Crystal & Symmetry & Case & Functional & Remark & Result \\
\hline
amorphous HfO2 with 6.7 OH per nm² & - & C atom (in a molecule with no bond to the surface; bonded to 2 C; one of 2 alike) of intact adsorbed 3-hexyne, coverage 0.84 per nm² & HSE06 ΔSCF on r2SCAN+rVV10 geometries & its lab check passed, but had no case like this; one small patch, and a learned potential made the glass & C 1s BE (vs. E$_{vac}$ of the adsorbate-free surface, one-point calibration to experiment) 289.24 eV \\
polar orthorhombic (Pca21) ZrO$_{2}$ with Ge on 6.25% of the cation sites and Ce on 6.25% of the cation sites & - & zero stress, single Zr$_{28}$Ge$_{2}$Ce$_{2}$O$_{64}$ SQS, single domain, axis 1 ∥ long axis, axis 3 ∥ P (fluorite reference) & r2SCAN+rVV10 & not checked against measurements & elastic tensor component C$_{44}$ 64 GPa; elastic tensor component C$_{55}$ 44 GPa; elastic tensor component C$_{66}$ 85 GPa \\
H_i in a-In-Mg-Zn-O (In:Mg:Zn = 3:1:2) & - & E$_{F}$ = E$_{CBM}$, μ = ½E(H$_{2}$) & HISS & a learned potential made the glass; not checked against measurements & standard deviation of the defect formation energy across sites (q = +1) 0.29 eV; RMS deviation of the formation energy from its site average (q = -1, q = -1 limited to hydride configurations) 0.33 eV \\
aqueous [Sr(C6H6O7)(H2O)6] & - & dodecahedral, singlet, ligand bound by 2 carboxyl O, protonated at alcohol O and carboxyl O; ligand, in any protonation state: citrate & B3LYP-D4/C-PCM with no outer waters & - & O–H distance for the bond involving the most positive hydrogen atom 0.969 Å; zero-point energy 706.8 kJ/mol; ligancy of Sr 8 \\
CH$_{3}$N(C)CH$_{2}$C(CH$_{3}$)O adsorbate on Ni(111) & - & - & rev-vdW-DF2 & - & Bader net charge Q$_{ads}$ -0.68 e; Δφ on adsorption at 0.85 nm² per adsorbate -1.36 eV; highest harmonic wavenumber of the adsorbate 3043 cm^-1 \\
atomic Cl adsorbed on Ni/Si-terminated NiSi(111) precovered with 2.6 PF$_{3}$ per nm² & - & 1.16 nm² surface supercell & rev-vdW-DF2 & - & Bader net charge Q$_{ads}$ -0.73 e; change in surface work function after adsorption 0.07 eV; highest harmonic wavenumber of the adsorbate 309 cm^-1 \\
amorphous oxide with a metal composition of In:Ga:Zn = 3:1:1 & - & O atom (bonded to 2 In and 2 Zn; 2.92 Å from the defect) at interstitial H (charge -1; as H on metal; nearest metals Zn at 1.6 Å, Ga at 1.8 Å, In at 3.1 Å, In at 3.3 Å and In at 3.3 Å) & r²SCAN & such values missed their lab check; a learned potential made the glass; usually not the lowest form at this charge & ¹⁷O NMR quadrupolar coupling parameter C_Q 2.25 MHz; asymmetry η$_{Q}$ of the quadrupole coupling tensor 0.73 \\
β-Si$_{3}$N$_{4}$ (0001) with surface densities of 6.0 nm⁻² for NH$_{2}$ and 6.0 nm⁻² for NH & - & C atom (in a molecule with no bond to the surface; bonded to 2 H, C and Ru; one of 2 alike) of intact adsorbed (2,4-dimethylpentadienyl)(ethylcyclopentadienyl)ruthenium, adsorbed at an areal density of 0.67/nm² & HSE06 ΔSCF on r2SCAN+rVV10 geometries & its lab check passed, but had no case like this & C 1s BE (vs. E$_{vac}$ of the adsorbate-free surface, one-point calibration to experiment) 288.39 eV \\
wurtzite GaN co-doped with Zn (8.33% of cation sites) and Si (8.33% of cation sites) & - & ε = 0% (biaxial), (0001) film, Ga$_{40}$Zn$_{4}$Si$_{4}$N$_{48}$ SQS supercell, collective wurtzite-to-wurtzite inversion via the layered-hexagonal geometry & r2SCAN+rVV10 & - & average displacement of the anions with respect to the cations 1.272 Å; average dynamical charge per anion along the switching path -2.97 e \\
ordered AlSb$_{0.5}$As$_{0.5}$ & P$\bar{4}$m2 & strontium at the aluminum position (SrAl), atomically ordered alloy & r2SCAN+rVV10 & - & QTAIM charge of the Sr atom with the defect in the +1 charge state 1.42 e; QTAIM charge of the Sr atom with the defect in the 0 charge state 1.41 e; QTAIM charge of the Sr atom with the defect in the -1 charge state 1.39 e \\
the first transition state in the aqueous oxidation of the Si-Si bond of SiH2F-SiH3 (a cluster model of silicon) by peracetic acid with HF & - & 3 further explicit waters, etchant at 1 mol/L, its parts already together, multistep oxidation; at this point: Si-O forms and H transfer & B3LYP-D4/C-PCM & - & Si–Si distance to the leaving group 2.358 Å; imaginary frequency magnitude 442 cm^-1; Si-O distance (forming bond) 2.143 Å; ∠(incoming group···central atom–leaving group) 81 ° \\
h-BN & - & carbon-carbon pair (CN–CN), at the measured lattice, charge -1, spin 1/2, about C2v symmetry, nucleus: B with 1 N at 1.47 Å and 2 C at 1.48 Å, 1.48 Å from the atom with the most spin & HSE & in a test radical the isotropic part was over 25% off the all-electron value & smallest-magnitude ¹¹B A-tensor principal component -17.0 MHz; intermediate-magnitude principal value of A(¹¹B) -20.4 MHz; ¹¹B principal hyperfine component A$_{zz}$ (largest in magnitude) -29.6 MHz; core-polarization contribution to the ¹¹B isotropic hyperfine coupling constant 5.76 MHz \\
monoclinic HfO2(001) on amorphous SiO2 & - & O atom (bonded to 1 Si at 1.62 Å and 1 Hf at 1.97 Å with an angle of 105°; 3.2 Å from the defect's centre; 0.4 Å into the amorphous SiO2 from the interface) at an O vacancy with 2 Al in place of 2 Hf beside it (charge -2; 1.3 Å into the monoclinic HfO2 from the interface) in a stack & r2SCAN ΔSCF on HSE06 geometries & atoms' shifts narrowly missed their lab check; one small model of the interface; includes a wider rearrangement of the stack & XPS binding-energy shift of O 1s from the same atom's defect-free value -1.82 eV \\
amorphous Na2Si2O5 & - & reaction Si-O + HF → Si-F + H-O of one molecule with one Si-O bond, at one 1.67 Å bond picked as typical, with the attacked Si bonded to 4 O, and the leaving O to 2 Si at an angle of 128° to the bond & transition-state theory on r2SCAN+rVV10 & not checked against measurements; a learned potential made the glass; other bonds change too; the highest of 2 saddles; includes the molecule's move from another atom, where it may react more easily; rough, as the saddle's unstable mode wasn't resolved; no tunnelling or back reaction & decadic logarithm of the kinetic prefactor in s⁻¹ with the zero-point vibrational term at 25 °C 11.8; decadic logarithm of the kinetic prefactor in s⁻¹ with the zero-point vibrational term at 400 °C 12.4; decadic logarithm of the kinetic prefactor in s⁻¹ with the zero-point vibrational term at 900 °C 12.6 \\
MgAl$_{2}$O$_{4}$ spinel & Fd$\bar{3}$m & rhodium at the magnesium position (RhMg) & r2SCAN with HSE06 band edges & less sure for a partly filled d or f shell; an unsure finite-size correction; the host's gap may be too narrow & (2+/3+) defect level above the top of the valence band 0.83 eV; (2+/3+) defect level below the bottom of the conduction band 6.35 eV; (3-/1-) defect level above the top of the valence band 6.71 eV; (3-/1-) defect level below the bottom of the conduction band 0.47 eV \\
Ruddlesden-Popper Sr5Ti4O13 with 2 Pb for Sr in 2 formula units & - & lowest arrangement found, stress-free, space group P-1, the ideal Ruddlesden-Popper cell's axes a ≤ b & PBEsol on r2SCAN+rVV10 geometries & not checked against measurements & ⟨Z*$_{aa}$⟩ of Sr 2.53 e; site-averaged b-axis Born effective charge of strontium 2.55 e; mean strontium Born dynamical charge along c 2.59 e; ⟨Z*$_{aa}$⟩ of Pb 3.28 e; site-averaged b-axis Born effective charge of lead 3.21 e; mean lead Born dynamical charge along c 3.70 e \\
NbC & Fm$\bar{3}$m & Rh impurity, chemical potentials bounded by the elemental phases or spontaneous vacancy formation, competing compounds not considered & r²SCAN & not checked against measurements; this route is in doubt & equilibrium interstitial diffusion activation energy Q in the Nb-rich limit, measured from its lowest-energy site 6.32 eV; equilibrium interstitial diffusion activation energy Q in the C-rich limit, measured from its lowest-energy site 6.39 eV \\
gaseous YCl2(OMe) & - & name: dichloro(methoxo)yttrium & binary-encounter-Bethe (BEB) theory on G0W0 levels//ωB97X-D3(BJ) & not checked against measurements & electron-impact ionization rate constant (Maxwellian EEDF, T$_{e}$ = 2 eV) 3.7e-16 m³/s; electron-impact ionization rate constant (Maxwellian EEDF, T$_{e}$ = 3 eV) 3.4e-15 m³/s; electron-impact ionization rate constant (Maxwellian EEDF, T$_{e}$ = 5 eV) 2.3e-14 m³/s; electron-impact ionization rate constant (Maxwellian EEDF, T$_{e}$ = 10 eV) 1.2e-13 m³/s \\
Se_N at an interfacial N dangling bond with three Ga back-bonds in Si$_{3}$N$_{4}$ on the polar faces of Al$_{0.25}$Ga$_{0.75}$N & - & 1.0 Å inside Al$_{0.25}$Ga$_{0.75}$N from interface 2, Si$_{3}$N$_{4}$/Al$_{0.25}$Ga$_{0.75}$N on the (000$\bar{1}$) N face & HSE & one site in one model; not checked against measurements & passivation reaction energy (negative if exothermic) exchanging atoms with trigonal Se and N2 molecules (Fermi level at mid-gap of Al0.25Ga0.75N) -0.50 eV \\
polar orthorhombic (Pca21) ZrO2 & - & clamped to the polar phase's (011) plane at -3% biaxial strain, in its own lowest orientation & HSE06 on r2SCAN+rVV10 geometries & not checked against measurements & E$_{HOMO}$ − E$_{HOMO}$(polar Pca2_1 film), anion-aligned 0.00 eV; ΔE$_{CBM}$ vs polar Pca21 film (anion alignment) 0.00 eV \\
reaction SiCl4* → SiCl3* + Cl* on Si-terminated PtSi(011) (axes b < a < c) precovered with 5.7 Cl per nm² & - & 1.58 nm² surface supercell & r2SCAN+rVV10//rev-vdW-DF2 & the same calculation in rev-vdW-DF2 missed its lab check on clean surfaces' barriers; the surface itself rearranges; the barrier may be too high, as the path starts above the reactants' lowest state; the saddle has no imaginary mode on a rigid slab; the layer rearranges into a higher form than its reference, and a lower one may exist & forward barrier E$_{a}$,fwd, referenced to the adsorbed reactant 2.27 eV \\
surface reaction CH$_{3}$CH(CH$_{3}$)OH_ads → CH$_{3}$CH(CH$_{2}$)OH_ads + H_ads on Ru(0001) with 9.8 × 10¹⁴ cm⁻² of preadsorbed CO & - & 1.02 nm² surface supercell & harmonic transition-state theory on RPBE//rev-vdW-DF2 & may be too fast, as any rise to the separated fragments isn't counted; the reactant is unbound in this method, so this means little & decadic logarithm of the forward rate coefficient in s⁻¹ at 200 °C -1.6; decadic logarithm of the forward rate coefficient in s⁻¹ at 300 °C 0.8; decadic logarithm of the forward rate coefficient in s⁻¹ at 400 °C 2.5 \\
Pb$_{2}$ZrTiO$_{6}$ & R3m & manganese at the titanium position (MnTi) & r2SCAN with HSE06 band edges & a charge may not be stable; this method missed its lab check on levels & zero-phonon line (ZPL) for hole capture at q = -1 2.21 eV; d$_{FC}$ (hole capture, initial charge state -1) 1.08 eV; average phonon energy ⟨ħω⟩ for hole trapping at a defect of charge -1 66 meV; lower-bound Huang-Rhys factor for capture of a hole by the defect with charge -1 16.4; ΔE$_{b}$ (classical, nonradiative hole capture, q = -1) 0.29 eV; emission bandwidth at 300 K for hole capture by a center of charge -1 0.68 eV \\
bixbyite In$_{2}$O$_{3}$ & Ia$\bar{3}$ & fluorine-zinc pair (FO–ZnIn), lowest-energy configuration for each charge state & DD-r2SCAN & not checked against measurements & P$_{min}$ (q = 0), lowest principal value of the elastic dipole tensor P$_{ij}$ (P > 0 for expansion) -4.7 eV; intermediate eigenvalue of the elastic dipole tensor in charge state 0 (positive for lattice expansion) -2.0 eV; P$_{1}$ in the 0 charge state (elastic dipole principal values ordered P$_{1}$ ≥ P$_{2}$ ≥ P$_{3}$, positive for dilatation of the crystal) -1.7 eV \\